Relaxed structures from a DFT study of the etch step (*P)2(*PCl)GaCl → the surface without it + GaCl(g) (GaCl leaving; once the site has reacted with 1 Cl2) on bare GaP(110)

They can include metastable forms and reference structures, such as a clean host or a free molecule. Learned potentials proposed many of the starting structures, and made any amorphous part.

A slab (Cl2Ga30P30), relaxed in r2SCAN+rVV10 with the first 24 atoms held:
62
Lattice="11.5331 0 0 0 10.8735 0 0 0 22.5" pbc="T T F"
P 1.923 1.507 6
P 5.767 1.509 6
P 9.61 1.507 6
P 1.922 6.945 6.001
P 5.767 6.945 6
P 9.611 6.945 6.001
Ga 0 0.376 6.609
Ga 3.845 0.375 6.609
Ga 7.688 0.375 6.609
Ga 0 5.812 6.609
Ga 3.845 5.813 6.609
Ga 7.689 5.813 6.609
Ga 1.923 2.694 8.055
Ga 5.767 2.695 8.055
Ga 9.611 2.694 8.055
P 0 4.058 8.123
P 3.844 4.06 8.124
P 7.689 4.06 8.124
Ga 1.922 8.131 8.055
Ga 5.767 8.131 8.055
Ga 9.611 8.131 8.055
P 0 9.496 8.125
P 3.844 9.496 8.125
P 7.689 9.496 8.125
P 5.76 1.343 10.004
P 1.921 1.376 10.042
P 9.617 1.372 10.046
Ga 0.002 5.435 10.048
Ga 3.838 5.451 10.047
Ga 7.69 5.454 10.044
P 9.618 6.822 10.044
Ga 7.702 10.869 10.041
P 1.917 6.828 10.053
P 5.764 6.832 10.059
Ga 0.007 10.863 10.06
Ga 3.822 10.853 10.07
Ga 5.753 2.751 11.874
Ga 1.924 2.657 12.044
Ga 9.615 2.691 12.025
P 0.007 4.043 11.957
P 3.824 4.064 11.968
P 7.695 4.055 11.955
Ga 9.63 8.12 12.043
P 0.008 9.507 12.001
P 3.84 9.538 12.01
P 7.69 9.477 11.958
Ga 1.941 8.133 12.058
Ga 5.73 8.134 12.072
Ga 7.855 0.314 13.486
Ga 0.027 0.39 13.533
Ga 0.004 5.791 13.477
Ga 3.847 5.808 13.509
Ga 7.677 5.797 13.483
P 5.744 1.313 13.759
Ga 3.656 0.055 13.92
P 1.901 1.57 14.123
P 9.642 1.552 14.134
P 1.912 6.926 14.102
P 5.775 6.934 14.111
P 9.61 6.919 14.086
Cl 5.877 2.667 15.311
Cl 3.898 9.765 15.741

A slab (Cl2Ga30P30), relaxed in r2SCAN+rVV10 with the first 24 atoms held:
62
Lattice="11.5331 0 0 0 10.8735 0 0 0 25" pbc="T T F"
P 1.923 1.507 6
P 5.767 1.509 6
P 9.61 1.507 6
P 1.922 6.945 6.001
P 5.767 6.945 6
P 9.611 6.945 6.001
Ga 0 0.376 6.609
Ga 3.845 0.375 6.609
Ga 7.688 0.375 6.609
Ga 0 5.812 6.609
Ga 3.845 5.813 6.609
Ga 7.689 5.813 6.609
Ga 1.923 2.694 8.055
Ga 5.767 2.695 8.055
Ga 9.611 2.694 8.055
P 0 4.058 8.123
P 3.844 4.06 8.124
P 7.689 4.06 8.124
Ga 1.922 8.131 8.055
Ga 5.767 8.131 8.055
Ga 9.611 8.131 8.055
P 0 9.496 8.125
P 3.844 9.496 8.125
P 7.689 9.496 8.125
P 5.76 1.343 10.004
P 1.922 1.376 10.042
P 9.617 1.372 10.047
Ga 0.002 5.435 10.048
Ga 3.838 5.451 10.047
Ga 7.69 5.454 10.043
P 9.618 6.822 10.045
Ga 7.703 10.869 10.041
P 1.917 6.829 10.053
P 5.764 6.832 10.059
Ga 0.007 10.863 10.06
Ga 3.822 10.853 10.07
Ga 5.754 2.75 11.875
Ga 1.924 2.657 12.045
Ga 9.615 2.691 12.025
P 0.007 4.043 11.957
P 3.825 4.064 11.968
P 7.695 4.055 11.955
Ga 9.63 8.12 12.044
P 0.009 9.507 12.002
P 3.84 9.538 12.01
P 7.691 9.478 11.958
Ga 1.941 8.133 12.058
Ga 5.731 8.134 12.073
Ga 7.856 0.315 13.486
Ga 0.028 0.39 13.533
Ga 0.005 5.791 13.477
Ga 3.848 5.808 13.509
Ga 7.677 5.797 13.483
P 5.744 1.313 13.76
Ga 3.656 0.055 13.92
P 1.901 1.57 14.123
P 9.643 1.553 14.134
P 1.913 6.926 14.102
P 5.775 6.933 14.111
P 9.61 6.919 14.086
Cl 5.877 2.669 15.311
Cl 3.896 9.764 15.741

A slab (ClGa29P30), relaxed in r2SCAN+rVV10 with the first 24 atoms held:
60
Lattice="11.5331 0 0 0 10.8735 0 0 0 25" pbc="T T F"
P 1.923 1.507 6
P 5.767 1.509 6
P 9.61 1.507 6
P 1.922 6.945 6.001
P 5.767 6.945 6
P 9.611 6.945 6.001
Ga 0 0.376 6.609
Ga 3.845 0.375 6.609
Ga 7.688 0.375 6.609
Ga 0 5.812 6.609
Ga 3.845 5.813 6.609
Ga 7.689 5.813 6.609
Ga 1.923 2.694 8.055
Ga 5.767 2.695 8.055
Ga 9.611 2.694 8.055
P 0 4.058 8.123
P 3.844 4.06 8.124
P 7.689 4.06 8.124
Ga 1.922 8.131 8.055
Ga 5.767 8.131 8.055
Ga 9.611 8.131 8.055
P 0 9.496 8.125
P 3.844 9.496 8.125
P 7.689 9.496 8.125
Ga 3.803 0.001 10.036
P 1.896 1.35 9.952
P 5.755 1.351 10.036
P 9.605 1.376 10.047
P 1.962 6.791 10.031
P 9.63 6.782 10.039
Ga 11.499 10.85 10.032
Ga 0.052 5.394 10.078
Ga 3.894 5.428 10.076
Ga 7.674 5.476 10.053
P 5.74 6.932 10.142
Ga 7.683 10.865 10.055
P 7.782 4.05 11.927
P 11.448 9.37 11.871
Ga 2.123 2.484 11.981
Ga 5.893 2.66 11.995
Ga 9.742 2.696 12.031
P 0.178 3.957 11.999
P 3.935 3.998 12.003
Ga 1.884 8.111 11.987
Ga 9.516 8.054 12.037
P 7.677 9.561 12.031
P 3.54 9.812 12.118
Ga 5.637 8.344 12.229
Ga 0.306 0.196 13.35
Ga 8.104 0.446 13.517
P 2.618 0.579 13.498
Ga 7.654 5.746 13.493
Ga 0.018 5.759 13.465
Ga 3.834 5.798 13.475
P 6.089 1.463 14.045
P 10.055 1.5 14.094
P 1.913 6.938 14.058
P 5.739 6.933 14.116
P 9.604 6.863 14.084
Cl 6.71 3.131 15.195
